DFT results

compound	symmetry	system	functional	substitutional energy [eV]
Ti2Ag	#139	Cd substituting for Ti (Cd(Ti)), 1 out of 18	MACE-MPA-0 (machine-learned potential)	0.65